## Mn3SbN in P-4m2, j: 1.2, double counting: fixed, bands: r2scan, kelvin: 600
r²SCAN+DMFT at 600 K with J = 1.2 eV and a fixed double counting results
remark: sensitive to the assumed scattering
thermoelectric power factor S²σ of the paramagnetic phase at 600 K from DMFT: 0.0 μW/(cm K²)